Simulation summary

DFT-HSE06 predicts that a V_O centre in the near-interface region of the SiO$_{2}$/4H-SiC(1$\bar{1}$00) system (distance to interface 1 = 4.4 Å, in a-SiO$_{2}$, Si coordination number 2) (remark: one site in one model; a metastable level; this method missed its lab check; includes rebonding) has a mass-weighted displacement ΔQ between the charge states (+1/0) of 11.6 amu^½ Å.

HISS gives the C$_{\mathrm{Si}}$-Fe$_{\mathrm{i}}$ associate in diamond cubic silicon in Fd$\bar{3}$m, cubic (total magnetic moment 3 μB for q = +1 and 2 μB for q = 0, metastable configuration at q = +1) (remark: the pair isn't bound at some charges) a mass-weighted displacement ΔQ between the charge states (+1/0) of 1.17 amu^½ Å and a largest displacement of an atom between the charge states (+1/0) of 0.11 Å.

DFT-HSE06 predicts that Cl$_{\mathrm{O}}$ in cuprite (dicopper oxide) (total magnetic moment 1 μB for q = 0 and 0 μB for q = -1, metastable configuration at q = -1) (remark: it has rearranged away from the named sites; one charge is never the lowest (negative U)) has a mass-weighted displacement ΔQ between the charge states (0/-1) of 3.84 amu^½ Å and a largest displacement of an atom between the charge states (0/-1) of 0.37 Å.

DFT-HSE06 gives Re on Ga's site in CuAu-I ordered InGaAs2 in P-4m2 (net spin 1 μB at charge +1 and 0 μB at charge 0) a mass-weighted displacement ΔQ between the charge states (+1/0) of 1.17 amu^½ Å and a largest displacement of an atom between the charge states (+1/0) of 0.03 Å.